amorphous SiO₂ with a free OH density of 1.4 nm⁻², etch step (*O)3Si(OH) + HCl(g) → (*O)2SiCl(OH) + *OH (HCl breaking the Si-O back bond), four-coordinate Si site, Si-O = 1.62/1.63/1.65/1.66 Å in the initial state, 1.66 Å bond dissociates, 1.45 nm² periodic cell by r2SCAN+rVV10 (remark: one patch of a glass that a learned potential made; one site of one small amorphous model; the surface is metastable, as it has a lower form) → Si-Cl distance at the transition state (a bond that the reaction forms) 2.83 Å, O-H distance at the transition state (a bond that the reaction forms) 1.06 Å, scissile Cl–H bond length in the transition structure 1.73 angstrom, scissile Si–O bond length in the transition structure 1.87 angstrom
cubic AlIr (Pm3̄m), K replacing Al (KAl) by DFT (r2SCAN) (remark: not checked against measurements; the ideal crystal is unstable in this method; may not be converged with the cell's size) → K impurity formation energy, referenced to bulk K and bulk Al 5.85 eV
B1 magnesium oxide, N replacing O neighboring N replacing O (NO–NO), q = +2, S = 1, near-D2h (mmm) point group by DD-PBE0 on HSE06 geometries → net unpaired spin on all magnesium atoms combined 0.18 electrons, net unpaired spin on all nitrogen atoms combined 1.71 electrons, net unpaired spin on all oxygen atoms combined 0.11 electrons
an O dangling bond (backed by two Hf) near the interface of amorphous HfO2 on monolayer MoS2, 1.5 Å into the amorphous HfO2 from interface 2 by HSE06+D3(BJ) (remark: one site in one model; shallow levels aren't counted) → equilibrium charge state at EF = E_VBM of monolayer MoS₂ 1 e, lowest-energy charge state when the Fermi level is at the conduction band edge of the MoS₂ monolayer -1 e
tetragonal P42/nmc HfO₂ co-doped with Al on 3.12% of cation sites and H on 1.56% of anion sites, zero pressure, one Hf₃₁AlO₆₃H SQS by r2SCAN+rVV10 (remark: not checked against measurements; the tetragonal cell is distorted, and is tetragonal only on average) → one third of the trace of the optical dielectric tensor 4.67
dissociation of adsorbed CH₃CH(CH₃)NH into adsorbed CH₃CH(CH₃)N and H on Ni/Si-terminated NiSi(010) (b < a < c setting) by RPBE//rev-vdW-DF2 → activation energy from the adsorbed reactant 1.12 eV
4H-polytype SiC(0001̄) with one F atom bonded to each outermost C, etch step F(g) → F (on its neighbour Si), with the surface's C-Si parted (the first reaction of F• near the C-Si back bond of (*Si)3CF), 0.98 nm^2 surface supercell by HSE06-D3(BJ)//r2SCAN+rVV10 with a ωB97M-V cluster correction (remark: not checked against measurements; on the hexagonally stacked one of this polytype's two terraces) → pre-reaction adsorption energy, negative for a bound state -0.02 eV
gaseous Hf(OMe)4(py), name: tetramethoxo(pyridine)hafnium by G0W0@ωB97X-D3(BJ)//ωB97X-D3(BJ) (remark: not checked against measurements) → ionisation energy of occupied level 13, counted from the highest, degenerate levels grouped 14.8 eV, ionisation energy of occupied level 14, counted from the highest, degenerate levels grouped 14.8 eV, ionisation energy of occupied level 15, counted from the highest, degenerate levels grouped 15.0 eV, ionisation energy of occupied level 16, counted from the highest, degenerate levels grouped 15.2 eV, ionisation energy of occupied level 17, counted from the highest, degenerate levels grouped 16.6 eV, ionisation energy of occupied level 18, counted from the highest, degenerate levels grouped 16.6 eV
Si-C bond breaking by F⁻ in the water-solvated Si(OH)₃-CH₃ cluster model of a low-dielectric-constant organosilicate, 4 extra explicit H2O, [etchant] = 1 M, associative pathway by LC-ωPBE-D3(BJ)/SMD//B3LYP-D4 (remark: this method missed its lab check) → Gibbs free energy of the reactant complex relative to the separated reactants at 25 °C 17.5 kJ/mol, Gibbs free energy change at 25 °C from the separated reactants to transition state 1 (Si-F bond-forming step) 59.1 kJ/mol, free energy of the adduct intermediate relative to the isolated reactants at 25 °C 46.2 kJ/mol, relative free energy of TS2 at 25 °C (Si-C cleavage and H transfer, separated reactants taken as zero) 173.6 kJ/mol, ΔG of the product complex vs. separated reactants (25 °C) -59.3 kJ/mol
corundum (alumina), Pt replacing Al (PtAl), 1E20 defects/cm3 of charge -3, Pt relaxes away from the ideal site, no phonon scattering by carriers, direction-averaged by r2SCAN + T-matrix and Boltzmann transport (remark: this method missed its lab check on dopants that give free carriers; the defect's scattering is probably a little low; may not be converged in the phonon mesh) → lattice thermal conductivity κL at 300 K including only the force-constant perturbation of the defect 24.0 W/m·K
zinc-blende indium phosphide (F4̄3m), Ti replacing In (TiIn), N↑ − N↓ equivalent to 0 μB at q = +1 and 1 μB at q = 0 by HISS (remark: such values missed their lab check) → reorganization energy in charge state +1, from the optimized geometry of charge state 0 0.25 eV, Huang–Rhys factor S for relaxation in charge state +1 from the geometry of charge state 0 8.8, effective harmonic phonon energy of the q = +1 potential energy curve in the +1/0 configuration coordinate diagram 27 meV, reorganization energy in charge state 0, from the optimized geometry of charge state +1 0.25 eV, Huang–Rhys factor S for relaxation in charge state 0 from the geometry of charge state +1 9.0, effective harmonic phonon energy of the q = 0 potential energy curve in the +1/0 configuration coordinate diagram 27 meV
aqueous cleavage of the Ga-O bond of Ga(OH)2(H2O)-OSn(OH)3 (a cluster model of an oxide of In, Ga, Zn or Sn, such as IGZO or ITO) by acid hydrolysis with H3O⁺, reactants plus 3 explicit H2O, etchant conc. 1 M, hydrolysis route by LC-ωPBE-D3(BJ)/SMD//B3LYP-D4 (remark: this method missed its lab check; a structure keeps a stray imaginary mode; the metal has fewer neighbors than in many solids, so may react far more easily than its film; the metal may hold too few waters; ωB97M-V's barriers on metals are below measured ones; forms with a further bridge, which can be much lower, were left out) → Δ‡G at 25 °C (greatest increase from the reactants or any preceding local minimum) 47.3 kJ/mol, base-10 logarithm of the per-bond Eyring rate in s⁻¹ at 25 °C and an etchant concentration of 1 mol L⁻¹ 4.5
otherwise uncovered (110) surface of GaSb, reaction SiH3* → SiH2* + H* (decomposition of an adsorbed fragment; the group's H moves to a surface Ga atom that is two bonds from its site, and its Si atom bonds to a surface Sb atom that is bonded to its site) at two bonded surface atoms (Ga-SiH3 and Sb-H), periodic surface cell, 1.58 nm² by r2SCAN+rVV10 (remark: this method missed its lab check on barriers) → E_act 1.33 eV, Ea,rev 0.63 eV
amorphous In₂O₃, In atom (bonded to 6 O at 2.05 to 2.36 Å), melt-quench model no. 6, without defects by r2SCAN with semicore states (remark: such values missed their lab check, which had only other elements; a learned potential made the glass) → ¹¹⁵In C_Q 216 MHz
model 3 of the SiO₂/Si(001) interface, Si dangling bond (backed by three Si, a centre of the Pb family) near the interface, 0.9 Å into the Si from interface 1, total charge 0, reaction: Si-H + H2O → Si-OH + H2 by RPBE (remark: one path at one site in one model; the reactants have a lower arrangement; not checked against measurements) → initial-state energy relative to the isolated neutral passivated site and gas-phase H₂O 0.74 eV
bare NiAl(110), C atom (in a molecule with no bond to the surface; bonded to 3 H and C) of intact adsorbed Pt(MeCp)Me3, coverage 1.08 per nm² by RPBE ΔSCF on r2SCAN+rVV10 geometries (remark: its lab check passed, but had no case like this) → binding energy of the C 1s photoemission line (zero at the Fermi level, calibrated using one measured line) 284.90 eV
fluorine-passivated anatase TiO₂(101), 5.2 terminal + 5.2 bridging F per nm², O atom (bonded to H and C, and to Ti of the surface; donating an H bond to F) of intact adsorbed iPrOH, surface coverage 0.86 nm⁻² by PBEsol ΔSCF on r2SCAN+rVV10 geometries (remark: its lab check passed, but had no case like this) → binding energy Eb of the oxygen 1s level with respect to the vacuum level of the surface without adsorbates (calibrated to one measured line) 539.34 eV, EB(O 1s) − EB(substrate O 1s) 2.08 eV
a-SrTiO₃, reaction Ti-O + NH3 → Ti-NH2 + H-O of one molecule with one Ti-O bond, at one 1.98 Å bond picked for a low transition state and for a low product, with the attacked Ti bonded to 5 O, and the leaving O to 3 Ti and 1 Sr at angles of 96°, 107° and 156° to the bond by r2SCAN on r2SCAN+rVV10 geometries (remark: not checked against measurements; a learned potential made the glass; other bonds change too; the search is unsure in glasses with a metal) → relative energy ΔE of the reactant complex (free gas + empty glass = 0) 0.25 eV
Fe cluster with 4 atoms on Cu(111), adsorption only, no surface reaction by RPBE (remark: the same calculation in r2SCAN+rVV10 missed its lab check) → E_upright/heaped − E_flat 0.32 eV
monoclinic HfO2 (P21/c), Ca on Hf's site next to interstitial Cu, in its lowest form at each charge by DD-r2SCAN (remark: not checked against measurements) → algebraically smallest eigenvalue of Pij, the elastic dipole tensor, in the +1 charge state with EF at the valence-band edge (positive if the crystal expands) 8.9 eV, elastic dipole tensor, middle principal component, q = +1, EF at VBM, positive if the defect expands the lattice 14.7 eV, largest principal elastic dipole component, q = +1, Fermi level referenced to and set at the VBM (positive sign for lattice dilation) 20.8 eV
one Sr adatom on free-standing monolayer 1H-MoS₂ with three vacant S columns around one ring by rev-vdW-DF2 on r2SCAN+rVV10 geometries (remark: the same calculation in r2SCAN+rVV10 missed its lab check; a lower state that displaces an atom of the sheet isn't counted) → adsorption energy at the most stable site, relative to the isolated atom (positive = bound) 4.59 eV, relative energy of the deepest site (zero: adatom on pristine sheet) -3.29 eV
O-modified Ge(100) (0.8 O atoms/nm² added to the clean p(2×2) buckled-dimer surface), recoil ejection of O from the surface, outermost surface O, 2-fold coordinated to Ge, kicked straight out along the normal, lateral cell area 1.28 nm², 0 K by HSE06 on r2SCAN geometries (remark: the same calculation in r2SCAN missed its lab check on differences between elements' cohesive energies) → neutral O removal energy at frozen geometry 5.88 eV
the gas-phase oxidative addition Co(CH2CHCH2)(CO)2 + HI → CoH(CH2CHCH2)I(CO)2 by transition-state theory with Eckart tunneling on ωB97M-V//ωB97X-D3(BJ) (remark: this method missed its lab check on rates; overstated, as the saddle lies below the reactants; may be far slower at low pressure) → log10(k∞/cm³ molecule⁻¹ s⁻¹) at 100 °C -13.4, log10(k∞/cm³ molecule⁻¹ s⁻¹) at 200 °C -13.5, log10(k∞/cm³ molecule⁻¹ s⁻¹) at 300 °C -13.5, log10(k∞/cm³ molecule⁻¹ s⁻¹) at 400 °C -13.5
a single Pd adatom on W(100) by DFT-PBEsol (remark: the same calculation in r2SCAN+rVV10 missed its lab check on barriers) → lowest-barrier direction's hop activation energy 0.790 eV, surface migration energy by the hopping mechanism, second easiest direction 0.896 eV
the gas-phase addition OsO4 + H2S → OsO3(OH)(SH) by ωB97M-V//ωB97X-D3(BJ) (remark: not checked against measurements) → enthalpy of activation at 298 K (singlet pathway, from separated reactants) 122.4 kJ/mol
Ni(CH₂CHCH₂)₂(g) + 12 N₂O(g) → Ni(s) + 6 CO₂(g) + 5 H₂(g) + 12 N₂(g) by CCSD(T) with measured sublimation enthalpies → reaction enthalpy ΔH at T = 298 K -36.85 eV
CuAl2 (I4/mcm), Re on Al's site by DFT (r2SCAN) → q_Bader(Re) -1.86 e, local magnetic moment on Re 0 μB, relaxation volume ΔV_rel -4.5 Å³, nearest Re–Al separation 2.50 angstrom, nearest Re–Cu separation 2.71 angstrom
O vacancy with added F near the Al₂O₃/4H-SiC(0001) interface, 0.8 Å into the amorphous Al₂O₃ from interface 1, the Si face (0001) of 4H-SiC against Al₂O₃ by hybrid DFT (HSE06) (remark: one site in one model) → M_tot (spin) for charge state +1 0.00 μB, distance from the F atom to its nearest bonded neighbor, Si, in the +1 charge state 1.716 angstrom, Q(F) from IAO analysis, charge state +1 -0.46 e
rutile tin dioxide (P4₂/mnm), Ir replacing Sn (IrSn), charge +1, spin 1, about D2h symmetry, nucleus: O with 1 Ir at 1.97 Å and 2 Sn at 2.09 to 2.12 Å, 1.97 Å from the atom with the most spin, mean of 4 alike by hybrid DFT (HSE06) → isotropic hyperfine interaction with the oxygen-17 nucleus -5.21 MHz, axial component of the ¹⁷O hyperfine tensor, (A∥ − A_iso)/2 -9.36 MHz, nuclear quadrupole coupling constant of ¹⁷O 5.81 MHz, EFG asymmetry parameter η 0.77, Voronoi spin population of the atom 0.104 electrons, l = 0 projected spin population in the atom's PAW sphere 0.002 electrons
zinc-blende gallium arsenide (F4̄3m), Ga vacancy neighboring Se replacing As (VGa–SeAs), ground-state configuration in each charge state by hybrid DFT (HSE06) (remark: the spin is unsure) → formation energy change ΔE_form of the defect in charge state 0 for a -1.5% hydrostatic change in cell volume -79 meV, formation energy change ΔE_form of the defect in charge state 0 for a +1.5% hydrostatic change in cell volume 59 meV, formation energy relative to the unstrained crystal at -2% biaxial strain in the (001) plane, most stable orientation, defect charge 0 -191 meV, formation energy relative to the unstrained crystal at +2% biaxial strain in the (001) plane, most stable orientation, defect charge 0 22 meV, formation energy at -1% strain under [110] uniaxial stress relative to the unstrained crystal, charge state 0, energetically most favourable orientation -63 meV, formation energy at +1% strain under [110] uniaxial stress relative to the unstrained crystal, charge state 0, energetically most favourable orientation -7 meV
amorphous In-Zn mixed oxide with a molar In-to-Zn ratio of 1:1, O atom (bonded to 3 In and 1 Zn; 3.10 Å from the defect) at an O vacancy holding two H (charge +2; as one H on metal and a hydroxyl; the missing O was bonded to 2 In and 2 Zn; nearest metals Zn at 1.9 Å, In at 2.1 Å, Zn at 2.6 Å, In at 3.0 Å and In at 3.6 Å) by DFT (r2SCAN) (remark: not checked against measurements; a learned potential made the glass; without the cell's charged background, about 0.2 eV higher per unit of positive charge; with the core hole its sign may differ) → initial-state chemical shift of the O 1s binding energy from its mean in the defect-free film 0.17 eV, O 1s binding energy shift in the initial-state approximation, relative to the same atom without the defect -0.17 eV
cubic scandium oxide, F replacing O (FO), N↑ − N↓ equivalent to 1 μB at q = 0 and 0 μB at q = -1 by hybrid DFT (HSE06) (remark: such barriers missed their lab check, and real ones can be far lower) → ΔEb for electron capture, q = 0 (classical, from potential energy curves along the configuration coordinate) 0.10 eV, Eb (Marcus), electron capture, q = 0 0.10 eV